Computed values

Ge (No. 227), undissociated screw dislocation with interstitial Pd at its core,, Burgers vector 1/2⟨110⟩, line along ⟨110⟩, core structure: glide set, reconstructed with a double period, one defect per 16.1 Å of line / dielectric-dependent r²SCAN hybrid on r²SCAN geometries (remark: the same calculation in r2SCAN missed its lab check in Si; an electronic state is unsure) / defect–dislocation binding energy for q = 0, positive for attraction: 1.19 eV
GaAs (gallium arsenide) (No. 216), undissociated screw dislocation with interstitial F at its core,, Burgers vector 1/2⟨110⟩, line along ⟨110⟩, core structure: glide set, reconstructed with a double period, one defect per 16.0 Å of line / HSE06 on r²SCAN geometries (remark: the same calculation in r2SCAN missed its lab check in Si) / dislocation binding energy with the Fermi level at the middle of the band gap, positive if attractive, defect charge -1 in the bulk and +1 at the dislocation core: 1.98 eV
GaN (P63mc), Na on Ga's site at the perfect basal screw dislocation, Burgers vector 1/3⟨11-20⟩, line along ⟨11-20⟩, core structure: shuffle set, in the middle of a six-membered ring, one defect per 12.7 Å of line / DFT-r2SCAN (remark: this method missed its lab check in Si) / dislocation binding energy for a Fermi level 0.16 eV above the valence band maximum, positive if attractive: 2.03 eV / dislocation binding energy for a Fermi level 2.15 eV above the valence band maximum, positive if attractive: 1.57 eV
GaSb (gallium antimonide) (No. 216), substitutional Si on the Ga site at the Sb-core 30° Shockley partial, Burgers vector 1/6⟨112⟩, line along ⟨110⟩, glide plane (111), core structure: glide set, with its core atoms paired along the line, one defect per 17.3 Å of line / DFT-r2SCAN (remark: this method missed its lab check in Si; includes the potential of a charged line, which depends on the cell) / defect–dislocation binding energy for q = +1, positive for attraction: 0.05 eV